{"compound": "protonolysis reaction Sn(CH3O)2(CH3)2(g) + CH3OH(g) → Sn(CH3O)3(CH3)(g) + CH4(g)", "method": "ωB97M-V//ωB97X-D3(BJ)", "Eckart transmission coefficient for the highest-energy transition state at 100 °C": 4.1, "Eckart transmission coefficient for the highest-energy transition state at 200 °C": 2.2, "Eckart transmission coefficient for the highest-energy transition state at 300 °C": 1.7, "Eckart transmission coefficient for the highest-energy transition state at 400 °C": 1.4}
{"compound": "the gas-phase protolysis TaBr4F + HF → TaBr3F2 + HBr", "method": "ωB97M-V//ωB97X-D3(BJ)", "Eckart transmission coefficient for the highest-energy transition state at 100 °C": 1, "Eckart transmission coefficient for the highest-energy transition state at 200 °C": 1, "Eckart transmission coefficient for the highest-energy transition state at 300 °C": 1, "Eckart transmission coefficient for the highest-energy transition state at 400 °C": 1}
{"compound": "gas-phase ligand-exchange reaction WBr5 + SiH2I2 → WBr4I + SiH2BrI", "method": "ωB97M-V//ωB97X-D3(BJ)", "Eckart transmission coefficient for the highest-energy transition state at 100 °C": 1, "Eckart transmission coefficient for the highest-energy transition state at 200 °C": 1, "Eckart transmission coefficient for the highest-energy transition state at 300 °C": 1, "Eckart transmission coefficient for the highest-energy transition state at 400 °C": 1}
{"compound": "gas-phase ligand-exchange reaction Ti(CH3)Cl3 + BCl3 → TiCl4 + BCl2CH3", "method": "ωB97M-V//ωB97X-D3(BJ)", "Eckart transmission coefficient for the highest-energy transition state at 100 °C": 1, "Eckart transmission coefficient for the highest-energy transition state at 200 °C": 1, "Eckart transmission coefficient for the highest-energy transition state at 300 °C": 1, "Eckart transmission coefficient for the highest-energy transition state at 400 °C": 1}
{"compound": "gas-phase reaction Hf(CH3O)(MeCp)2(CH3) + SiH3OSiOSiH3 → Hf(Si(CH3)(OSiH3)2)(CH3O)(MeCp)2", "system": "second reactant: a molecular model of a twofold Si, which is a silylene; surface modeled: silica", "method": "ωB97M-V//ωB97X-D3(BJ)", "Eckart transmission coefficient for the highest-energy transition state at 100 °C": 1, "Eckart transmission coefficient for the highest-energy transition state at 200 °C": 1, "Eckart transmission coefficient for the highest-energy transition state at 300 °C": 1, "Eckart transmission coefficient for the highest-energy transition state at 400 °C": 1}
{"compound": "the gas-phase ligand exchange BHBr2 + SiH4 → BH2Br + SiH3Br", "method": "ωB97M-V//ωB97X-D3(BJ)", "Eckart transmission coefficient for the highest-energy transition state at 100 °C": 1.1, "Eckart transmission coefficient for the highest-energy transition state at 200 °C": 1, "Eckart transmission coefficient for the highest-energy transition state at 300 °C": 1, "Eckart transmission coefficient for the highest-energy transition state at 400 °C": 1}
{"compound": "protonolysis reaction AlH(CH3)2(g) + CH3CH2OH(g) → AlH(CH3CH2O)(CH3)(g) + CH4(g)", "method": "ωB97M-V//ωB97X-D3(BJ)", "Eckart transmission coefficient for the highest-energy transition state at 100 °C": 1, "Eckart transmission coefficient for the highest-energy transition state at 200 °C": 1, "Eckart transmission coefficient for the highest-energy transition state at 300 °C": 1, "Eckart transmission coefficient for the highest-energy transition state at 400 °C": 1}
{"compound": "gas-phase ligand-exchange reaction SiF4 + SiH2Cl2 → SiHF3 + SiHCl2F", "method": "ωB97M-V//ωB97X-D3(BJ)", "Eckart transmission coefficient for the highest-energy transition state at 100 °C": 1, "Eckart transmission coefficient for the highest-energy transition state at 200 °C": 1, "Eckart transmission coefficient for the highest-energy transition state at 300 °C": 1, "Eckart transmission coefficient for the highest-energy transition state at 400 °C": 1}
{"compound": "gas-phase ligand-exchange reaction NbI5 + BCl3 → NbClI4 + BCl2I", "method": "ωB97M-V//ωB97X-D3(BJ)", "Eckart transmission coefficient for the highest-energy transition state at 100 °C": 1, "Eckart transmission coefficient for the highest-energy transition state at 200 °C": 1, "Eckart transmission coefficient for the highest-energy transition state at 300 °C": 1, "Eckart transmission coefficient for the highest-energy transition state at 400 °C": 1}
{"compound": "gas-phase abstraction Cu(hfac)(vtms) + CH3 → Cu(Si(CH2)(CH3)2(CHCH2))(hfac) + CH4", "system": "hfac: hexafluoroacetylacetonate, vtms: vinyltrimethylsilane, SiC5H12", "method": "ωB97M-V//ωB97X-D3(BJ)", "Eckart transmission coefficient for the highest-energy transition state at 100 °C": 14, "Eckart transmission coefficient for the highest-energy transition state at 200 °C": 4.7, "Eckart transmission coefficient for the highest-energy transition state at 300 °C": 2.8, "Eckart transmission coefficient for the highest-energy transition state at 400 °C": 2.1}
{"compound": "gas-phase protolysis Pt(CH3O)(CH3)2Cp + CH3OH → Pt(CH3O)2(CH3)Cp + CH4", "method": "ωB97M-V//ωB97X-D3(BJ)", "Eckart transmission coefficient for the highest-energy transition state at 100 °C": 2.1, "Eckart transmission coefficient for the highest-energy transition state at 200 °C": 1.6, "Eckart transmission coefficient for the highest-energy transition state at 300 °C": 1.3, "Eckart transmission coefficient for the highest-energy transition state at 400 °C": 1.2}
{"compound": "gas-phase ligand-exchange reaction SiHCl2CH2CH3 + Zn(C2H5)2 → SiHCl(CH2CH3)2 + Zn(C2H5)Cl", "method": "ωB97M-V//ωB97X-D3(BJ)", "Eckart transmission coefficient for the highest-energy transition state at 100 °C": 1, "Eckart transmission coefficient for the highest-energy transition state at 200 °C": 1, "Eckart transmission coefficient for the highest-energy transition state at 300 °C": 1, "Eckart transmission coefficient for the highest-energy transition state at 400 °C": 1}